formula, symmetry, method, result
tetragonal SrGe2As2, P4_2mc, HSE06, computed Eg^dir 0.71 eV; computed band gap including spin-orbit coupling 0.51 eV
monoclinic BaAuScTe3, P2_1/m, HSE06, computed Eg^dir 0.84 eV; computed band gap including spin-orbit coupling 0.54 eV; computed minimum direct band gap with spin-orbit coupling 0.70 eV
Pd2ZrO6, P-31m, HSE06, computed Eg^dir 2.83 eV; computed band gap including spin-orbit coupling 2.81 eV
rhombohedral EuNb2V2O11, R-3m, HSE06, computed Eg^dir 0.25 eV
monoclinic MnGa2I8, C2/m, HSE06, computed Eg^dir 2.80 eV; computed band gap including spin-orbit coupling 2.47 eV
Ba3Te2S, Immm, HSE06, computed Eg^dir 2.59 eV; computed band gap including spin-orbit coupling 2.08 eV; computed minimum direct band gap with spin-orbit coupling 2.47 eV
Ba3YbTa2O9, P-3m1, HSE06, computed Eg^dir 0.81 eV; computed band gap including spin-orbit coupling 0.23 eV; computed minimum direct band gap with spin-orbit coupling 0.23 eV
monoclinic LiAgF4, C2/m, r2SCAN, computed Eg^dir 1.61 eV